{"compound": "niobium(III) nitride (NbN)", "space_group": "P-6m2, No. 187", "system": "point defect Zn_Nb", "method": "DFT-r2SCAN", "remark": "not checked against measurements", "Zn impurity formation energy, referenced to bulk Zn and bulk Nb [eV]": 4.18}
{"compound": "zirconium(III) nitride (ZrN)", "space_group": "Fm-3m, No. 225", "system": "point defect Fe_i", "method": "PBEsol on r2SCAN geometries", "remark": "not checked against measurements", "solution energy of Fe relative to bulk Fe [eV]": 6.28}